RuRhSn4 intermetallic (I422); TM (remark: doubtful); DOS near E_F (about ±0.4 eV) 0.457 states/eV per atom; enthalpy of mixing ΔH_mix from the I4/mcm end members RuSn2 and RhSn2 -8.107 meV atom⁻¹
Ru2PdAl2 intermetallic (Fmm2); PET-OMat-S (machine-learned potential); volume per atom 14.0 A^3/atom
ordered MoSe1.25Te0.75 (P3m1); rVV10; second-order elastic constant C13 14.38 GPa; second-order elastic constant C33 53.65 GPa; second-order elastic constant C44 14.48 GPa; VRH Poisson's ratio 0.238
BeAg2I3Br (Cm); rSCAN (remark: doubtful: it includes the strain energy of another functional's geometry); E_f -0.65 eV/atom